Calculated properties

With r²SCAN, we obtain for Co$_2$CaBaSi$_2$ in #99 a computed energy gap of 0.0 eV.

Calculations on MgCd$_4$S$_3$Te$_2$ in #8 with HSE06 yield a computed energy gap of 1.7 eV.

With vdW-DF3-opt1, we obtain for BiYTl$_2$S$_4$ in #10 (with the lattice vectors of K$_2$YBiS$_4$) a computed energy gap of 0.7 eV.

With PBE0, we obtain for wolframite-type VInO$_4$ in #13 (+2% (100) biaxial strain, out-of-plane dimension fixed) a computed energy gap of 3.6 eV.

With r²SCAN, we obtain for GaZr$_5$HfSb$_2$ in #38 (-3% (001) biaxial strain, out-of-plane dimension fixed) a computed energy gap of 0.0 eV.

Calculations on SrSO in #44 with r²SCAN yield a computed energy gap of 1.8 eV.

With MS-PBEl, we obtain for NaMoF6 in Fm-3m a computed energy gap of 0.0 eV.

Calculations on Zn$_4$Au$_5$Ge in #123 with HSE06 yield a computed energy gap of 0.0 eV.

Calculations on V$_2$MgO$_4$ in #141 (under 5 GPa pressure) with N12 yield a computed energy gap of 0.0 eV.

With HSE06, we obtain for In$_2$Ga$_2$B$_2$AsSb$_5$ in #25 a computed energy gap of 0.4 eV.

With HSE06, we obtain for Ir$_2$FeMo in #123 (uniaxial ε_[001] = +2.4%, ε$_⊥$ = 0) a computed energy gap of 0.0 eV.

With SOGGA, we obtain for HfTi$_3$C$_3$ in #63 a computed energy gap of 0.0 eV.